Calculated properties

PBE0-D3(BJ)//ωB97X-D3(BJ) run on dissociative attachment of a free electron to an isolated TeS molecule producing Te and S⁻ (remark: not checked against measurements) finished: 0 K thermochemical limit for the reaction = 1.34 eV
PBE0-D3(BJ)//ωB97X-D3(BJ) run on OH⁻ formation from gaseous Mo(OH)2 by electron-induced ion-pair dissociation, leaving Mo(OH)⁺ (remark: not checked against measurements) finished: 0 K thermochemical limit for the reaction = 10.15 eV
B2GP-PLYP-D3(BJ)//ωB97X-D3(BJ) run on gas-phase dissociative electron attachment e⁻ + Si(nPr)(OMe)2 → Si(nPr)(OMe) + OCH3⁻ (remark: not checked against measurements) finished: 0 K thermochemical limit for the reaction = 1.91 eV
r2SCAN-D4//ωB97X-D3(BJ) run on gas-phase dissociative ionization e⁻ + MoCl5(OMe2) → MoCl5⁺ + Me2O + 2 e⁻ (remark: not checked against measurements) finished: 0 K thermochemical limit for the reaction = 9.52 eV
B2GP-PLYP-D3(BJ)//ωB97X-D3(BJ) run on the gas-phase dissociative ionization e⁻ + YH(OEt)2 → Y(OEt)2⁺ + H + 2 e⁻ (remark: not checked against measurements) finished: 0 K thermochemical limit for the reaction = 8.18 eV
ωB97M-V//ωB97X-D3(BJ) run on the gas-phase ion-pair formation e⁻ + WCl5(NCMe) → WCl4(NCMe)⁺ + Cl⁻ + e⁻, NCMe: acetonitrile (remark: not checked against measurements) finished: 0 K thermochemical limit for the reaction = 6.35 eV
PBE0-D3(BJ)//ωB97X-D3(BJ) run on the gas-phase dissociative ionization e⁻ + InCl(OEt) → InCl + OEt⁺ (rearranged) + 2 e⁻ (remark: not checked against measurements) finished: 0 K thermochemical limit for the reaction = 7.37 eV
r2SCAN-D4//ωB97X-D3(BJ) run on EI fragmentation PH(OH) + e⁻ → [OH]⁺ + PH + 2e⁻ (gas phase) (remark: not checked against measurements) finished: 0 K thermochemical limit for the reaction = 16.71 eV
CCSD(T)//ωB97X-D3(BJ) run on H-atom loss on electron ionization of gaseous H3PO4 (products: HOPO2OH⁺ + H + 2 e⁻), parent molecule: phosphoric acid (remark: not checked against measurements) finished: 0 K thermochemical limit for the reaction = 15.42 eV
r2SCAN-D4//ωB97X-D3(BJ) run on gas-phase EI fragmentation pathway InCl3(CO) + e⁻ → InCl2(CO) + Cl⁺ + 2e⁻ (remark: not checked against measurements) finished: 0 K thermochemical limit for the reaction = 16.80 eV
CCSD(T)//ωB97X-D3(BJ) run on gas-phase dissociative ionization e⁻ + TaEtCl → TaCl + C2H5⁺ + 2 e⁻ (remark: not checked against measurements; a ground state's spin is unsure; spin-contaminated) finished: 0 K thermochemical limit for the reaction = 11.23 eV
B2GP-PLYP-D3(BJ)//ωB97X-D3(BJ) run on electron-induced heterolytic cleavage SbF2 → SbF⁺ + F⁻ in the gas phase (remark: not checked against measurements) finished: 0 K thermochemical limit for the reaction = 9.69 eV
PBE0-D3(BJ)//ωB97X-D3(BJ) run on gas-phase dissociative ionization e⁻ + Ta(SiMe3)Cl4 → TaCl4 + SiMe3⁺ + 2 e⁻ (remark: not checked against measurements) finished: 0 K thermochemical limit for the reaction = 8.30 eV
CCSD(T)//ωB97X-D3(BJ) run on the gas-phase dissociative electron attachment e⁻ + Pd(allyl)(OH) → Pd(allyl) + OH⁻ (remark: not checked against measurements) finished: 0 K thermochemical limit for the reaction = 1.84 eV
ωB97M-V//ωB97X-D3(BJ) run on gas-phase dissociative ionization e⁻ + AsH2(NMe2) → AsH2 + NMe2⁺ + 2 e⁻ (remark: not checked against measurements; a ground state's spin is unsure; the ion is taken intact, though it has a lower isomer) finished: 0 K thermochemical limit for the reaction = 11.07 eV
PBE0-D3(BJ)//ωB97X-D3(BJ) run on gas-phase dissociative electron attachment e⁻ + EtOH → C2H5 + OH⁻, parent molecule: ethanol (remark: not checked against measurements) finished: 0 K thermochemical limit for the reaction = 2.26 eV